Calculated properties

According to r2SCAN+rVV10, NaYPuBr6 (P-31c) has an E(VB) − E(VB−1) in the spin channel of the valence-band maximum of 0.00 eV.